Simulation summary

When an O atom (bonded to 1 In, 1 Ga and 2 Zn; to 1 In and 2 Zn without the defect; 3.06 Å from the defect) at interstitial H (charge -1; as H on metal; nearest metals Zn at 1.7 Å, In at 1.8 Å, Zn at 2.8 Å, In at 2.8 Å and Ga at 2.9 Å) in InGaZnO4 in the amorphous state is calculated with LAK on r2SCAN geometries (remark: such values missed their lab check; a learned potential made the glass; usually not the lowest form at this charge; the sign means little, as η is near 1), the ¹⁷O QCC (C_Q) is -2.38 MHz.